[RPBE at r2SCAN's lattice] zinc-blende gallium(III) antimonide (space group No. 216), Be–vacancy complex (Be_Ga–v_Sb), trigonal C_3v center, charge q = +2: mean distance from Be to 3 Sb neighbours (for the defect's Be, 64-site cell, one k-point) = 2.394 Å